r2SCAN run on stannite ZnCu2GeTe4, (111) facet finished: surface energy = 0.4 J/m2
r2SCAN run on SrBiMn2O6 in I4mm, (110) surface finished: surface energy = 1.0 J/m2
r²SCAN+U run on Y2FeCrO6 in P21/c, (10-1) surface finished: surface energy = 1.6 J/m2
r2SCAN run on AgCuHgGeS4 in I-4, (001) surface (remark: may be polar) finished: surface energy = 0.9 J/m2
r2SCAN run on AlZr8 in I4/mmm, No. 139, (301) facet finished: surface energy = 1.6 J/m2
r²SCAN+rVV10 run on cubic AlK3F6, (111) facet (remark: may be polar) finished: surface energy = 0.9 J/m2
r²SCAN+U run on Cr2TiO5 in Cmcm, (011) surface finished: surface energy = 1.2 J/m2
r²SCAN+rVV10 run on FeEr2Ge4 in Amm2, No. 38, (011) facet finished: surface energy = 1.5 J/m2